dried a-SiO2 with strained, exposed Si atoms and 1.4 free OH groups per nm², surface O atom (bonded to Si, and to Si of the adsorbate; level with the adsorbate-free surface's top heavy atom) beside reacted SiPh(OMe)3 (split into C8H11O2Si (on O) and CH3O (on Si)), coverage 0.69 per nm²; r2SCAN ΔSCF on r2SCAN+rVV10 geometries (remark: its lab check passed, but had no case like this; one small patch, and a learned potential made the glass; the surface is metastable, as it has a lower form; other products may be lower); core-level O 1s binding energy (from the vacuum level of the adsorbate-free surface, calibrated to one measured line): 536.98 eV; core-level O 1s binding-energy shift (relative to the substrate's own line): -1.19 eV; initial-state part of the O 1s shift (relative to the substrate's own line): -1.14 eV; final-state (screening) part of the O 1s shift (relative to the substrate's own line): -0.05 eV
amorphous Al2O3 surface at a coverage of 7.2 OH per nm², surface O atom (bonded to 2 H and Al; donating an H bond to Br; 0.1 Å below the adsorbate-free surface's top heavy atom) beside reacted HBr (split into Br (with no bond to the surface) and H (on O)), coverage 0.90 per nm²; HSE06 ΔSCF on r2SCAN+rVV10 geometries (remark: its lab check passed, but had no case like this; one small patch, and a learned potential made the glass; the surface is metastable, as it has a lower form; other products may be lower); core-level O 1s binding energy (from the vacuum level of the adsorbate-free surface, calibrated to one measured line): 539.44 eV; core-level O 1s binding-energy shift (relative to the substrate's own line): 3.45 eV
amorphous HfO2 surface at a coverage of 6.7 OH per nm², O atom (bonded to C, and to Hf of the surface) of intact adsorbed tBuCOOH, coverage 0.84 per nm²; PBEsol ΔSCF on r2SCAN+rVV10 geometries (remark: its lab check passed, but had no case like this; one small patch, and a learned potential made the glass; at best metastable, as a reacted form is lower); core-level O 1s binding energy (from the vacuum level of the adsorbate-free surface, calibrated to one measured line): 537.06 eV; core-level O 1s binding-energy shift (relative to the substrate's own line): 2.55 eV